First-principles data

## Pt₂SnPb in No. 187
RPA@r2SCAN results
energy of mixing from PtSn and PtPb in the P63/mmc structure: 10.56 meV/atom